First-principles data

Q: What does r²SCAN give for Co₂La₂Zn₃ in C2/m, monoclinic?
A: The ρλ product along the least favorable axis is 39.0 ×10⁻¹⁶ Ω m².